PBEsol predicts that a substitutional lead impurity at the scandium site (Pb_{Sc}) in InN2Sc (space group P4/mmm) (1 in every 8 substituted) has a substitution energy of 6.49 eV.